Σ3 (112)[1-10] symmetric tilt grain boundary of CsCl-structured RuAl with substitutional Cl on Al sites, 1.15 solute atoms per nm² | r2SCAN (remark: not checked against measurements) | E_seg (best site, relative to the matching site in bulk RuAl, negative if bound) -0.87 eV